Simulation summary

When hole transport in monoclinic Pb2HgO2Cl2 (space group C2/m) is calculated with r2SCAN + SOC, the Seebeck coefficient at 900 K and a carrier concentration of 1e+18 cm⁻³ is 678 uV/K, the Seebeck coefficient at 900 K and a carrier concentration of 1e+19 cm⁻³ is 480 uV/K, the Seebeck coefficient at 900 K and a carrier concentration of 1e+20 cm⁻³ is 288 uV/K and the Seebeck coefficient at 900 K and a carrier concentration of 1e+21 cm⁻³ is 129 uV/K. We ran HSE06 + SOC on hole transport in orthorhombic BaSrSn (space group Pnma) and found that its Seebeck coefficient at 900 K and a carrier concentration of 1e+18 cm⁻³ is -63 uV/K, its Seebeck coefficient at 900 K and a carrier concentration of 1e+19 cm⁻³ is 75 uV/K, its Seebeck coefficient at 900 K and a carrier concentration of 1e+20 cm⁻³ is 184 uV/K and its Seebeck coefficient at 900 K and a carrier concentration of 1e+21 cm⁻³ is 54 uV/K. When hole transport in orthorhombic Bi2OSe2 (space group Cmc21) is calculated with HSE06 + SOC, the Seebeck coefficient at 900 K and a carrier concentration of 1e+18 cm⁻³ is 393 uV/K, the Seebeck coefficient at 900 K and a carrier concentration of 1e+19 cm⁻³ is 456 uV/K, the Seebeck coefficient at 900 K and a carrier concentration of 1e+20 cm⁻³ is 270 uV/K and the Seebeck coefficient at 900 K and a carrier concentration of 1e+21 cm⁻³ is 125 uV/K. When hole transport in monoclinic IrP2 (space group P21/c) is calculated with HSE06 + SOC, the Seebeck coefficient at 900 K and a carrier concentration of 1e+18 cm⁻³ is 672 uV/K, the Seebeck coefficient at 900 K and a carrier concentration of 1e+19 cm⁻³ is 480 uV/K, the Seebeck coefficient at 900 K and a carrier concentration of 1e+20 cm⁻³ is 291 uV/K and the Seebeck coefficient at 900 K and a carrier concentration of 1e+21 cm⁻³ is 130 uV/K. We ran r2SCAN + SOC on conduction electrons in orthorhombic Mg3V2O8 (space group Cmce) (remark: The electrons are so heavy that they may hop rather than move in bands, which the calculation assumes) and found that its Seebeck coefficient at 900 K and a carrier concentration of 1e+18 cm⁻³ is -867 uV/K, its Seebeck coefficient at 900 K and a carrier concentration of 1e+19 cm⁻³ is -668 uV/K, its Seebeck coefficient at 900 K and a carrier concentration of 1e+20 cm⁻³ is -470 uV/K and its Seebeck coefficient at 900 K and a carrier concentration of 1e+21 cm⁻³ is -272 uV/K. We ran HSE06 + SOC on conduction electrons in orthorhombic Ba3Al2P4 (space group Pnma) and found that its Seebeck coefficient at 900 K and a carrier concentration of 1e+18 cm⁻³ is -724 uV/K, its Seebeck coefficient at 900 K and a carrier concentration of 1e+19 cm⁻³ is -526 uV/K, its Seebeck coefficient at 900 K and a carrier concentration of 1e+20 cm⁻³ is -330 uV/K and its Seebeck coefficient at 900 K and a carrier concentration of 1e+21 cm⁻³ is -142 uV/K. We ran r2SCAN + SOC on conduction electrons in hexagonal TmCuGe (space group P63/mmc) (remark: The undoped crystal's own electrons and holes change the coefficient by 10 μV/K or more up to 10²¹ per cm³ at 300 K, up to 10²¹ at 600 K and up to 10²¹ at 900 K, and the second set's often at heavier doping and lower temperature too. Those values hang on the overlap, and on giving electrons and holes the same relaxation time. r2SCAN can close a real gap. In the DFT code and without spin-orbit coupling, HSE06 gives these bands no gap) and found that its Seebeck coefficient at 900 K and a carrier concentration of 1e+18 cm⁻³ is -32 uV/K, its Seebeck coefficient at 900 K and a carrier concentration of 1e+19 cm⁻³ is -32 uV/K, its Seebeck coefficient at 900 K and a carrier concentration of 1e+20 cm⁻³ is -33 uV/K and its Seebeck coefficient at 900 K and a carrier concentration of 1e+21 cm⁻³ is -38 uV/K. We ran r2SCAN + SOC on conduction electrons in orthorhombic LaAsTe (space group Pnma) (remark: The undoped crystal's own electrons and holes change the coefficient by 10 μV/K or more up to 10¹⁸ per cm³ at 300 K, up to 10¹⁹ at 600 K and up to 10²⁰ at 900 K, and the second set's often at heavier doping and lower temperature too. Those values hang on the gap, and on giving electrons and holes the same relaxation time. r2SCAN usually makes a gap too narrow. HSE06 gives these bands a gap of 0.39 eV) and found that its Seebeck coefficient at 900 K and a carrier concentration of 1e+18 cm⁻³ is -10 uV/K, its Seebeck coefficient at 900 K and a carrier concentration of 1e+19 cm⁻³ is -52 uV/K, its Seebeck coefficient at 900 K and a carrier concentration of 1e+20 cm⁻³ is -173 uV/K and its Seebeck coefficient at 900 K and a carrier concentration of 1e+21 cm⁻³ is -85 uV/K. When electrons in Ba2SrSeO6 (space group Fm-3m) is calculated with r2SCAN + SOC, the Seebeck coefficient at 900 K and a carrier concentration of 1e+18 cm⁻³ is -626 uV/K, the Seebeck coefficient at 900 K and a carrier concentration of 1e+19 cm⁻³ is -430 uV/K, the Seebeck coefficient at 900 K and a carrier concentration of 1e+20 cm⁻³ is -252 uV/K and the Seebeck coefficient at 900 K and a carrier concentration of 1e+21 cm⁻³ is -122 uV/K. We ran HSE06 + SOC on conduction electrons in monoclinic OsSi2 (space group C2/m) and found that its Seebeck coefficient at 900 K and a carrier concentration of 1e+18 cm⁻³ is 58 uV/K, its Seebeck coefficient at 900 K and a carrier concentration of 1e+19 cm⁻³ is 32 uV/K, its Seebeck coefficient at 900 K and a carrier concentration of 1e+20 cm⁻³ is -142 uV/K and its Seebeck coefficient at 900 K and a carrier concentration of 1e+21 cm⁻³ is -91 uV/K. When hole transport in orthorhombic Sr3TeSe2 (space group Immm) is calculated with HSE06 + SOC, the Seebeck coefficient at 900 K and a carrier concentration of 1e+18 cm⁻³ is 615 uV/K, the Seebeck coefficient at 900 K and a carrier concentration of 1e+19 cm⁻³ is 418 uV/K, the Seebeck coefficient at 900 K and a carrier concentration of 1e+20 cm⁻³ is 235 uV/K and the Seebeck coefficient at 900 K and a carrier concentration of 1e+21 cm⁻³ is 98 uV/K. When hole transport in trigonal Sr2CaS3 (space group P-3m1) is calculated with r2SCAN + SOC, the Seebeck coefficient at 900 K and a carrier concentration of 1e+18 cm⁻³ is 716 uV/K, the Seebeck coefficient at 900 K and a carrier concentration of 1e+19 cm⁻³ is 518 uV/K, the Seebeck coefficient at 900 K and a carrier concentration of 1e+20 cm⁻³ is 323 uV/K and the Seebeck coefficient at 900 K and a carrier concentration of 1e+21 cm⁻³ is 150 uV/K. We ran HSE06 + SOC on hole transport in orthorhombic Na3AlP2 (space group Ibam) and found that its Seebeck coefficient at 900 K and a carrier concentration of 1e+18 cm⁻³ is 787 uV/K, its Seebeck coefficient at 900 K and a carrier concentration of 1e+19 cm⁻³ is 588 uV/K, its Seebeck coefficient at 900 K and a carrier concentration of 1e+20 cm⁻³ is 390 uV/K and its Seebeck coefficient at 900 K and a carrier concentration of 1e+21 cm⁻³ is 193 uV/K. We ran r2SCAN + SOC on hole transport in monoclinic Cd2Sn2SbAs3 (space group C2) (remark: The undoped crystal's own electrons and holes change the coefficient by 10 μV/K or more up to 10¹⁹ per cm³ at 300 K, up to 10¹⁹ at 600 K and up to 10²⁰ at 900 K, and the second set's often at heavier doping and lower temperature too. Those values, of which some even have their sign reversed, hang on the gap, and on giving electrons and holes the same relaxation time. r2SCAN usually makes a gap too narrow. HSE06 gives these bands a gap of 0.11 eV) and found that its Seebeck coefficient at 900 K and a carrier concentration of 1e+18 cm⁻³ is -48 uV/K, its Seebeck coefficient at 900 K and a carrier concentration of 1e+19 cm⁻³ is 37 uV/K, its Seebeck coefficient at 900 K and a carrier concentration of 1e+20 cm⁻³ is 207 uV/K and its Seebeck coefficient at 900 K and a carrier concentration of 1e+21 cm⁻³ is 98 uV/K. We ran HSE06 + SOC on electrons in La2YSbO7 (space group Imma) and found that its Seebeck coefficient at 900 K and a carrier concentration of 1e+18 cm⁻³ is -550 uV/K, its Seebeck coefficient at 900 K and a carrier concentration of 1e+19 cm⁻³ is -354 uV/K and its Seebeck coefficient at 900 K and a carrier concentration of 1e+20 cm⁻³ is -170 uV/K. When holes in Ag2HgGeSeS3 (space group Cm) is calculated with HSE06 + SOC, the Seebeck coefficient at 900 K and a carrier concentration of 1e+18 cm⁻³ is 690 uV/K, the Seebeck coefficient at 900 K and a carrier concentration of 1e+19 cm⁻³ is 554 uV/K, the Seebeck coefficient at 900 K and a carrier concentration of 1e+20 cm⁻³ is 358 uV/K and the Seebeck coefficient at 900 K and a carrier concentration of 1e+21 cm⁻³ is 170 uV/K. When hole transport in pyrochlore Y2Hf2O7 (space group Fd-3m) is calculated with HSE06 + SOC, the Seebeck coefficient at 900 K and a carrier concentration of 1e+18 cm⁻³ is 800 uV/K, the Seebeck coefficient at 900 K and a carrier concentration of 1e+19 cm⁻³ is 601 uV/K, the Seebeck coefficient at 900 K and a carrier concentration of 1e+20 cm⁻³ is 404 uV/K and the Seebeck coefficient at 900 K and a carrier concentration of 1e+21 cm⁻³ is 210 uV/K. We ran r2SCAN + SOC on hole transport in monoclinic Zn3Te2Se (space group Cc) and found that its Seebeck coefficient at 900 K and a carrier concentration of 1e+18 cm⁻³ is 630 uV/K, its Seebeck coefficient at 900 K and a carrier concentration of 1e+19 cm⁻³ is 432 uV/K, its Seebeck coefficient at 900 K and a carrier concentration of 1e+20 cm⁻³ is 243 uV/K and its Seebeck coefficient at 900 K and a carrier concentration of 1e+21 cm⁻³ is 92 uV/K. When conduction electrons in orthorhombic InOF (space group Fddd) is calculated with HSE06 + SOC, the Seebeck coefficient at 900 K and a carrier concentration of 1e+18 cm⁻³ is -472 uV/K, the Seebeck coefficient at 900 K and a carrier concentration of 1e+19 cm⁻³ is -278 uV/K and the Seebeck coefficient at 900 K and a carrier concentration of 1e+20 cm⁻³ is -110 uV/K. We ran HSE06 + SOC on holes in Hg2CdTe2S (space group Cmc21) and found that its Seebeck coefficient at 900 K and a carrier concentration of 1e+18 cm⁻³ is -134 uV/K, its Seebeck coefficient at 900 K and a carrier concentration of 1e+19 cm⁻³ is 382 uV/K, its Seebeck coefficient at 900 K and a carrier concentration of 1e+20 cm⁻³ is 250 uV/K and its Seebeck coefficient at 900 K and a carrier concentration of 1e+21 cm⁻³ is 92 uV/K. When conduction electrons in orthorhombic Ag5(PO4)F2 (space group Amm2) is calculated with HSE06 + SOC, the Seebeck coefficient at 900 K and a carrier concentration of 1e+18 cm⁻³ is -536 uV/K, the Seebeck coefficient at 900 K and a carrier concentration of 1e+19 cm⁻³ is -339 uV/K and the Seebeck coefficient at 900 K and a carrier concentration of 1e+20 cm⁻³ is -157 uV/K. We ran HSE06 + SOC on hole transport in tetragonal Ba3SiS5 (space group I4/mcm) and found that its Seebeck coefficient at 900 K and a carrier concentration of 1e+18 cm⁻³ is 689 uV/K, its Seebeck coefficient at 900 K and a carrier concentration of 1e+19 cm⁻³ is 491 uV/K, its Seebeck coefficient at 900 K and a carrier concentration of 1e+20 cm⁻³ is 300 uV/K and its Seebeck coefficient at 900 K and a carrier concentration of 1e+21 cm⁻³ is 134 uV/K. When conduction electrons in monoclinic Ag2GeF6 (space group P21/c) is calculated with HSE06 + SOC, the Seebeck coefficient at 900 K and a carrier concentration of 1e+18 cm⁻³ is -546 uV/K, the Seebeck coefficient at 900 K and a carrier concentration of 1e+19 cm⁻³ is -349 uV/K and the Seebeck coefficient at 900 K and a carrier concentration of 1e+20 cm⁻³ is -165 uV/K. We ran r2SCAN + SOC on conduction electrons in tetragonal BiAl2Se4 (space group P4/nnc) and found that its Seebeck coefficient at 900 K and a carrier concentration of 1e+18 cm⁻³ is -711 uV/K, its Seebeck coefficient at 900 K and a carrier concentration of 1e+19 cm⁻³ is -513 uV/K, its Seebeck coefficient at 900 K and a carrier concentration of 1e+20 cm⁻³ is -313 uV/K and its Seebeck coefficient at 900 K and a carrier concentration of 1e+21 cm⁻³ is -100 uV/K.